Simulation summary

Compound & Space group & System & Theory & Remark & Result \\
\hline
Sr2CoNbO6 & Fm-3m & neutral O interstitial, 40-atom cell, from the pure elements & r2SCAN+rVV10 & - & formation energy 1.94 eV \\
(11-20)-oriented hexagonal BaPtBi surface & No. 194 & 9.4 Å film & r2SCAN & - & computed band gap 0.00 eV \\
(100)-oriented tetragonal HfGeO4 surface & No. 125 & 12.7 Å film & r2SCAN & - & surface energy 1.13 J/m2 \\
monoclinic La5NO2Se4 & No. 12 & - & r2SCAN & - & mean distance from Se to its 3 nearest neighbours 3.059 Å \\
Mo2SeTe3 & C2/m & - & rev-vdW-DF2 & - & hole mass (harmonic mean over directions) 2.603 m_e \\
MgIr2O6 & P42/mnm & (001) surface, 18.5 Å film & LDA & - & density of states within about 0.2 eV of the Fermi level 0.576 states/eV per atom \\
TaV2W2Si10 & I4/mmm & - & PBEsol & - & density of states within about 0.4 eV of the Fermi level 0.286 states/eV per atom; shear modulus (Hill average) 172.6 GPa; Young's modulus (Hill average) 404.4 GPa; elastic constant C11 340.2 GPa; elastic constant C12 146.8 GPa; elastic constant C13 99.42 GPa \\
tetragonal CaCoPdGe2 & No. 119 & neutral vacancy on the palladium sublattice (V_Pd), 25-atom cell & PBEsol & - & density of states within about 0.4 eV of the Fermi level 0.609 states/eV per atom; net spin moment of the cell 0.000 μB; largest spin moment on one atom 0.000 μB \\
Ta10Ge7 & P-31m & - & PET-MAD-S 1.6 (machine-learned potential) & - & formation energy -0.35 eV/atom \\
(100)-oriented tetragonal CrB surface & - & 5.8 Å film & PBEsol+DMFT & - & largest lasting moment of a d shell in the paramagnet 2.145 μB; largest instantaneous moment of a d shell 2.835 μB \\
Ti4NiAl7 & Immm & - & MACE-MPA-0 (machine-learned potential) & without LO-TO splitting & highest zone-center phonon 333 cm-1 \\
orthorhombic Co3Ni5 & No. 65 & platinum atom occupying a nickel lattice site (Pt_Ni) (site 3 of 3), 1 in 20 & r2SCAN & - & density of states within about 0.4 eV of the Fermi level 0.904 states/eV per atom; spin polarisation near the Fermi level -69.81 %; net spin moment of the cell 36.98 μB; largest spin moment on one atom 2.029 μB \\
BaPtP2 & P2/m & neutral P vacancy, 32-atom cell & r2SCAN & - & density of states within about 0.4 eV of the Fermi level 0.160 states/eV per atom \\
(010)-oriented monoclinic SrCuTaS4 surface & No. 11 & 8.3 Å film & PBEsol & - & ionization potential 5.67 eV \\
monoclinic Y4Sc3GaC4O4 & No. 6 & - & SevenNet-0 (machine-learned potential) & - & transverse speed of sound in a polycrystal 3.490 km/s; elastic Debye temperature 468.1 K \\
SnGe7Se7Te & Pm & neutral Cu interstitial, 32-atom cell, from the pure elements & OFR2 & doubtful: it includes the strain energy of another functional's geometry & formation energy 0.79 eV \\